1. CuAu-type MnRh: PBEsol DOS near EF (about ±0.2 eV) 0.778 states/eV per atom, average band velocity magnitude at EF 3.897 10⁵ m/s, spin polarization near the Fermi level 76.47 %, largest on-site spin moment 3.426 Bohr magnetons [expt.: ordered moment 2.3 μB (tetragonal CuAu (L1_0) type, for Mn, 77 K, neutron diffraction)]
2. K2V2Br5Cl (Amm2): r2SCAN (remark: not the ground state; doubtful) mh* (harmonic average over directions) 2.852 m0
3. Ta4WC2N3 (P3m1): HSE06 cell volume per atom 10.7 A^3/atom
4. ordered Hg0.5Zn0.5Se (P3m1): Stillinger-Weber (force field) elastic stiffness c44 18.19 GPa, VRH Poisson's ratio 0.328, isotropic aggregate VP 3.593 km/s, polycrystalline shear wave velocity 1.817 km/s, ΘD (elastic) 206.6 K
5. Mg2CdZnTe4 (I-42m): r2SCAN electron band mass 0.16 m0
6. MgScIrNi (F-43m): r2SCAN DOS near EF (about ±0.2 eV) 0.358 states/eV per atom, average band velocity magnitude at EF 4.338 10⁵ m/s, Voigt–Reuss–Hill shear modulus 52.36 GPa, Young's modulus (Voigt–Reuss–Hill average) 139.4 GPa, elastic stiffness c11 175.9 GPa, elastic stiffness c12 118.2 GPa
7. HfTiMo2N4 (P2/m): PET-MAD-S 1.6 (machine-learned potential) enthalpy of formation -1.11 eV/atom
8. MgHfPt4Zn2 (P4/mmm): MACE-MPA-0 (machine-learned potential) enthalpy of formation -0.82 eV/atom
9. LaMnFeSi2 (I-4m2): r2SCAN (remark: without LO-TO splitting) highest-frequency Γ mode without LO–TO splitting 326 cm^-1
10. AgSnGaF6 (P3): r²SCAN+rVV10 (remark: without LO-TO splitting) highest-frequency Γ mode without LO–TO splitting 533 cm^-1
11. ordered Mg0.75Zn0.25Se (R-3m): r2SCAN mh* (harmonic average over directions) 0.612 m0
12. CaY2GeO6 (R-3): HSE06 calculated smallest direct gap 6.360 eV
13. Ti2TaGeSi5 (C2): PET-MAD-S 1.6 (machine-learned potential) cell volume per atom 14.3 A^3/atom
14. ZrTiAl6 (P-6m2): PET-OMat-S (machine-learned potential) Voigt–Reuss–Hill shear modulus 56.54 GPa, Young's modulus (Voigt–Reuss–Hill average) 142.1 GPa, elastic stiffness c11 185.0 GPa, elastic stiffness c12 53.89 GPa, elastic stiffness c13 71.03 GPa, elastic stiffness c33 124.1 GPa
15. SnPb6S3Te4 (Cm): PBEsol ρ 7.681 g/cm3, mean nearest-neighbour distance 2.903 Å, lattice parameter along the a axis 7.709 Å, b-axis length 30.53 Å, c 4.385 Å, conventional unit-cell parameter β 124.4 deg
16. Ti4IrPd (P4/mmm): r2SCAN lowest Γ-point phonon frequency excluding acoustic modes (imaginary reported as negative) 95.61 cm^-1
17. Y3SbAsSe (C2): PBEsol DOS near EF (about ±0.4 eV) 0.299 states/eV per atom, highest zone-center phonon frequency of the computed cell 221.6 cm^-1, enthalpy of mixing ΔH_mix from the Immm end members Y3Sb2Se and Y3As2Se 15.62 meV atom⁻¹
18. K2NaAuO (P4/mmm): MACE-MPA-0 (machine-learned potential) incompressibility 24 GPa
19. In6GaP3As4 (R3m): SCAN+rVV10 calculated Eg 0.20 eV
20. Cu3VO3Te (R3m): PBEsol lowest Γ-point phonon frequency excluding acoustic modes (imaginary reported as negative) -47.93 cm^-1, mean high-frequency relative permittivity 6.756, long-wavelength refractive index n∞ averaged over polarisation directions 2.599
21. BaMgAl3 (I-4m2), uniaxial strain ε = -1% along [100]: HSE06 calculated Eg 0.00 eV
22. Sn6S5Se (P-3m1): LDA enthalpy of formation -0.47 eV/atom
23. HgAl2Te4 (P-42m): evGW0@PBEsol calculated Eg 1.51 eV
24. Al5P2As2Sb (R3m): PBE0 calculated Eg 1.59 eV